DFT results

| Crystal | System | Functional | Remark | Result |
|---|---|---|---|---|
| Si0.5Ge0.5(100)-(2×1) with the dangling bond of each dimer atom saturated by one H | reaction Ge-H* + MoO2Cl2 → Ge-MoO2Cl* + HCl, 1.22 nm² cell | r²SCAN+rVV10 | not checked against measurements; one random arrangement of the alloy | reaction energy from the separated reactants to the adsorbed products 0.13 eV; overall energy change of reaction from isolated reactants to isolated products 0.45 eV; product desorption energy 0.33 eV |
| hydroxyl-covered (-111) face of monoclinic-phase HfO2 with 2.3 singly coordinated and 2.3 bridging OH species per nm² | reaction O-H* + Hf(NEtMe)4 → O-Hf(NEtMe)3* + HNEtMe (Hf(NEtMe)4 = tetrakis(ethylmethylamido)hafnium), 1.31 nm² cell | optB88-vdW//r²SCAN+rVV10 | not checked against measurements | reaction energy from the separated reactants to the adsorbed products -2.97 eV; overall energy change of reaction from isolated reactants to isolated products -2.41 eV; energy of the separated products relative to the separated reactants, with surface annealing -2.67 eV; product desorption energy 0.56 eV |